Simulation summary

[r2SCAN with HSE06's shift] amorphous Hf66Al34 oxide (remark: a learned potential made the glass): computed Tauc optical gap = 5.648 eV, refractive index at 633 nm = 1.982